* monoclinic Rb₂ScPaSe₄ in P2/m, no. 10: r2SCAN+rVV10 largest spin moment within a sphere 1.18 μB
* monoclinic PuP₂IO₈ in C2/m, no. 12: r2SCAN+U largest spin moment within a sphere 3.55 μB
* monoclinic Fe(OH)Br in C2/m, no. 12: r2SCAN+U+rVV10 largest spin moment within a sphere 3.43 μB
* KV3Si2O9 in P63/mmc: r2SCAN+U largest spin moment within a sphere 1.47 μB, best other order less best altermagnet -2.9 meV per magnetic atom
* monoclinic Hg₂MnCl₆ in C2/m, no. 12: r2SCAN+U+rVV10 largest spin moment within a sphere 4.51 μB
* Cu9O2(PO4)4(OH)2 in P-1: r2SCAN+U largest spin moment within a sphere 0.73 μB
* Ba2Mn2S5 in P4/mmm: r²SCAN largest spin moment within a sphere 3.73 μB
* tetragonal Sr₂MgIrO₆ in I4/m, no. 87: r²SCAN largest spin moment within a sphere 1.11 μB
* cubic WP₂O₇ in Pa3̄, no. 205: r2SCAN+U largest spin moment within a sphere 0.96 μB, mean spin splitting in the top 1 eV of filled states 0.003 eV, mean spin splitting in the bottom 1 eV of empty states 0.007 eV, best other order less best altermagnet -0.4 meV per magnetic atom
* orthorhombic NaUO₂Cl₂ in Amm2, no. 38: r2SCAN+U largest spin moment within a sphere 0.91 μB
* tetragonal Ca₂FeNi₃As₄ in P4̄m2, no. 115: r²SCAN largest spin moment within a sphere 2.88 μB
* MgFeAs2O7 in P21/c: r2SCAN+U largest spin moment within a sphere 3.37 μB, best other order less best altermagnet -0.8 meV per magnetic atom
* Zr4CoNiSb2 in Pm: r²SCAN largest spin moment within a sphere 1.25 μB
* tetragonal Sc₆RuCu in I4/mmm, no. 139: r²SCAN largest spin moment within a sphere 0.67 μB
* hexagonal Sc₃MnAl₃Sn₂ in P6̄2m, no. 189: r²SCAN largest spin moment within a sphere 3.06 μB
* monoclinic AgZrSi₂O₇ in C2, no. 5: r²SCAN largest spin moment within a sphere 0.47 μB
* BaMg2MnSe4 in Cmcm: r2SCAN+rVV10 largest spin moment within a sphere 4.07 μB
* ZnFe2(AsO4)2(OH)2 in P21/c: r2SCAN+U largest spin moment within a sphere 3.96 μB, best other order less best altermagnet -10 meV per magnetic atom
* tetragonal TaCo₅Ga₄ in P4/mmm, no. 123: r²SCAN largest spin moment within a sphere 1.32 μB
* Zr2Mo3Co in R-3m: r²SCAN largest spin moment within a sphere 1.57 μB
* triclinic C₁₄H₈Mn₂N₁₂W in P1̄, no. 2: r2SCAN+rVV10 largest spin moment within a sphere 4.08 μB
* Na6FeBr6Cl2 in Fm-3m: r2SCAN+U+rVV10 largest spin moment within a sphere 3.67 μB
* rhombohedral Sc₆RhO₁₂ in R3̄, no. 148: r²SCAN largest spin moment within a sphere 1.25 μB
* orthorhombic La₂MnGe₄ in Amm2, no. 38: r²SCAN largest spin moment within a sphere 3.46 μB